Calculated properties

We ran r2SCAN+rVV10 on the reaction Si-O + H2 → Si-H + H-O of one molecule with one Si-O bond in borosilicate glass with a 4:15 molar ratio of boron to silicon (model composition Si30B8O72) (at one 1.63 Å bond picked for a low transition state and for a low product, with the attacked Si bonded to 4 O, and the leaving O to 1 B and 1 Si at an angle of 137° to the bond) (remark: barely checked against measurements; the glass is a bond-switching model; probably about 0.2 eV too low, to judge by coupled cluster on molecules) and found that its ETS (vs. free gas + empty glass) is 2.11 eV and its E_act with respect to the molecule's most favorable state next to the bond is 2.04 eV.